First-principles data

hybrid DFT (HSE06) run on ferroelectric orthorhombic O2Zr, niobium atom occupying a zirconium lattice site (remark: this method missed its lab check on levels) finished: FWHM at room temperature of the luminescence from hole capture by a centre of charge 0 = 0.71 eV
PBE0-D3(BJ)//ωB97X-D3(BJ) run on dissociation of gaseous Ni(CO)(N2) into Ni(CO) and N2 (remark: not checked against measurements) finished: bond dissociation energy (BDE) at 0 K = 1.22 eV
r2SCAN ΔSCF on r2SCAN+rVV10 geometries run on clean (100) surface of MgO, Cl atom (bonded to Mo, and to Mg of the surface) of intact adsorbed MoO2Cl2, surface coverage 0.71 nm⁻² (remark: not checked against measurements; a bond of the surface opens) finished: E_B(Cl 2p3/2) − E_B(Cl 2p3/2, Cl bonded to Mo in MoO2Cl2 gas) = -3.32 eV, initial-state term of ΔE_B(Cl 2p3/2) relative to Cl attached to Mo in MoO2Cl2 gas = -2.29 eV, final-state contribution to the Cl 2p3/2 core-level shift relative to Cl bonded to Mo in gas-phase MoO2Cl2 = -1.03 eV
PBE0-D3(BJ)//ωB97X-D3(BJ) run on electron-impact fragmentation of InCl2(NH3) gas into the anion InCl2⁻ and the cation NH3⁺ (remark: not checked against measurements) finished: E_th (thermochemical, 0 K) = 7.68 eV
optB86b-vdW on r2SCAN geometries run on NZr (space group Fm-3m), silicon interstitial migration (remark: not checked against measurements; a lower path may be missing) finished: barrier to long-range 3D migration = 2.82 eV, dissolution energy of Si at the rate-limiting saddle point (reference: bulk silicon) = 9.94 eV, activation energy for migration as a true interstitial, with no stop on a host atom's site = 1.36 eV
HISS run on interstitial O2 in amorphous Ga-Zn-O (Ga:Zn = 1:5), void-adjacent site where it sits as triplet O2 in charge state 0, one O not bonded to any metal, the other bonded to Zn at 2.47 Å (remark: a learned potential made the glass; not checked against measurements, and a related check on crystals missed; one site in one model; includes a lasting rearrangement of the glass) finished: U_eff = -0.17 eV
ωB97M-V//ωB97X-D3(BJ) run on gaseous Co(C2H4)⁺, cation of: (ethylene)cobalt finished: multiplicity of the electronic ground state = 3
TASK on r2SCAN+rVV10 geometries run on hexagonal wurtzite AlN(0001) slab between the N-terminated (111) surfaces of two TiN electrodes shorted together, single-domain film of 8 cation layers, sharp interfaces, rocksalt TiN electrodes strained to the film lattice (remark: the same calculation in r2SCAN+rVV10 missed its lab check; an electrode reconstructed; sensitive to the k-mesh; includes any change in the interface's bonding) finished: ferroelectric modulation of the electron barrier height (polarisation away from minus towards the electrode) = -0.52 eV
rev-vdW-DF2//r2SCAN+rVV10 run on (0001)-oriented β-Si3N4 covered by NH2 and NH species at respective areal densities of 6.0 and 6.0 per nm², etch step (*N)2SiF2 + HCOOH(g) → (*N)SiF2(OCHO) + *NH (HCOOH breaking the Si-N back bond; once the site has reacted with 1 HF; the site also has a dative bond to *NH2), cell area 1.50 nm² (remark: r2SCAN+rVV10 missed its lab check on barriers) finished: E_act (adsorbed reactants → TS) = 3.26 eV, transition-state energy minus the sum of the isolated reactant energies = 2.46 eV
ωB97M-V/C-PCM//B3LYP-D4 run on cleavage by HF in water of the Si–N bond of a corner SiF-NH unit in the silicon nitride cage cluster Si4(NH)6 with its remaining corners capped by H, associative alternative to the lowest reaction path identified, at 1 M etchant with 3 more explicit waters (remark: this method missed its lab check; ωB97M-V's Si-N barriers are far below those from measured etch rates) finished: effective activation Gibbs energy at 25 °C (maximum rise above the lowest preceding minimum, reactants included) = 53.6 kJ mol⁻¹
detailed balance with unit sticking on RPBE//rev-vdW-DF2 run on AlH(CH3)Cl adsorbed on the Al/Ir-terminated IrAl(110) surface (remark: the same calculation in rev-vdW-DF2 missed its lab check on binding energies; a bond is so stretched that an adsorbate may be little more than its pieces) finished: log₁₀ of the desorption rate coefficient in s⁻¹ at 200 °C = -6.4, log₁₀ of the desorption rate coefficient in s⁻¹ at 300 °C = -2.3, log₁₀ of the desorption rate coefficient in s⁻¹ at 400 °C = 0.6
r2SCAN+rVV10 on r2SCAN geometries run on interstitial La in PSG, P/Si = 0.125, charge state +3, E_F at midgap, averaged over the lowest-energy site of each cell (remark: not checked against measurements; the glass is a bond-switching model) finished: incorporation energy with respect to bulk La = -1.59 eV, solution energy with a gas-phase La atom as reference = -5.80 eV
transition-state theory with Eckart tunneling on PBE0-D3(BJ)//ωB97X-D3(BJ) run on gas-phase silyl group transfer between Ga(CH3)3 and SiH2Cl2 producing Ga(SiHCl2)(CH3)2 and CH4 (remark: not checked against measurements) finished: base-10 logarithm of the limiting high-pressure rate constant k_∞ in cm³ molecule⁻¹ s⁻¹ at 100 °C = -30.1, base-10 logarithm of the limiting high-pressure rate constant k_∞ in cm³ molecule⁻¹ s⁻¹ at 200 °C = -26.9, base-10 logarithm of the limiting high-pressure rate constant k_∞ in cm³ molecule⁻¹ s⁻¹ at 300 °C = -24.7, base-10 logarithm of the limiting high-pressure rate constant k_∞ in cm³ molecule⁻¹ s⁻¹ at 400 °C = -23.1
CCSD(T)//ωB97X-D3(BJ) run on electron-attachment-induced fragmentation of vapor-phase TeHF into TeF⁻ and neutral H (remark: not checked against measurements) finished: E_th (thermochemical, 0 K) = 0.50 eV
PBE0-D3(BJ)//ωB97X-D3(BJ) run on gas-phase ion-pair formation e⁻ + MeN=CH2 → H2CN⁺ (rearranged) + CH3⁻ + e⁻, parent molecule: N-methylmethanimine (remark: not checked against measurements) finished: E_th (thermochemical, 0 K) = 10.68 eV
r2SCAN+rVV10 run on non-crystalline SiO2 with 4.1 surface OH groups per square nanometer, inhibitor layer of chlorotrimethylsilane (bound by SiMe3Cl + H* → SiC3H9* + HCl), supercell area 1.45 nm², surface density 0.7 molecules per nm² (remark: one patch of a glass that a learned potential made; the slab has a lower form; this layer may not form) finished: van der Waals surface coverage = 0.20, largest pinhole diameter = 10.1 Å, mean thickness of the molecular layer, from the surface to each molecule's top atom = 2.7 Å